Te–Ge pair in 2 µm thick Si doped to 1.2 × 10¹⁵ cm⁻³ by VASP (PBE, full mesh) -> log10 of the dark current -17.1 A/cm²
orthorhombic Sn2TeO7 (space group C2221) by r2SCAN+rVV10 -> formation energy -1.54 eV per atom
tetragonal ThNi2Sn2 (space group P4/nmm) by r2SCAN -> volume 19.7 Å³ per atom
B2 ScRh (space group Pm-3m), (110) surface by r2SCAN -> surface energy 1.83 J/m²
monoclinic Zn3AsI3 (space group Pm) by HSE06 -> calculated band gap 2.44 eV
HfO2: the (−111) surface of monoclinic HfO2 with 5 F and 1 H added, and 2 O removed, structure e02c72 by r2SCAN -> energy from the start -1.55 eV
cubic yttrium oxyfluoride (space group F-43m) by PBEsol, at the ground state's structure -> estimated depth of Ce³⁺'s 5d level below the conduction band 0.98 eV
monoclinic K2PtF4 (space group C2/m) by r2SCAN+rVV10 -> density 4.96 g/cm³, energy above competing phases 69 meV/atom, cohesive energy 3.98 eV/atom
Pd(IO3)2 (space group P-1) by r2SCAN -> magnetic moment 0.00 μB per atom
hexagonal ScGa2 (space group P6/mmm) by r2SCAN -> density 5.83 g/cm³, cohesive energy 3.84 eV/atom, states at Fermi level 0.361 per eV per atom
trigonal LaAl2Si2 (space group P-3m1), (01-12)-oriented surface by r2SCAN -> work function 4.09 eV
monoclinic LaRh3B2 (space group C2/m) by r2SCAN -> formation energy -0.54 eV per atom
rhombohedral Li2Ca2O3 (space group R-3m) by r2SCAN (remark: no self-trapped carrier was found) -> electron self-trapping energy 0.00 eV
hexagonal Ti3Nb2Ge3 (space group P63/mcm) by r2SCAN -> volume 16.8 Å³ per atom
monoclinic PbTaF9 (space group C2/c) by optB86b-vdW -> formation energy -2.65 eV per atom
orthorhombic LuNiSi3 (space group Cmmm), (100)-oriented surface, NM calculation by r2SCAN -> surface energy 1.64 J/m²
silver on a film of 3 BeTe atomic layers on (110)-oriented GaP by PBEsol -> log10 of the density of mid-gap states 12.95 per eV and cm², work of separation 1.08 J/m²
orthorhombic LaOs2RhB2 (space group Cmmm) by r2SCAN -> magnetic moment 0.00 μB per atom
Pt5Sn (space group P63/mcm) by r2SCAN -> magnetic moment 0.00 μB per atom
layer of Rh3Ag on the (111) face of rhodium (strain +2%, temperature 200 °C) by RPBE energies in a Boltzmann average over cells with 0 to 3 CO -> CO coverage 0.50 ML
hexagonal InAlS3 (space group P63mc), P_S by r2SCAN+rVV10 -> room-temperature width of the acceptor's emission band 0.42 eV, defect's Huang-Rhys factor 15.4
tetragonal ThSbCl (space group P4/nmm) by r2SCAN+D4 -> volume 26.9 Å³ per atom
monoclinic K4In2O3 (space group C2/m) by optB86b-vdW -> density 3.46 g/cm³, energy above competing phases 1 meV/atom
tantalum-doped WS2 with a dopant concentration of 10^20.23 cm⁻³, annealed at 425 °C after growth at 900 °C, an anion share of 0.3 and a hydrogen partial pressure of 10^−3.5 bar by HSE06 defect energies with mass action (remark: hydrogen from H2 or its compound with the anion, whichever gives it the lower chemical potential) -> log10 of the holes per cm³ 19.30, log10 of the solubility per cm³ 20.61, supersaturation -0.401 eV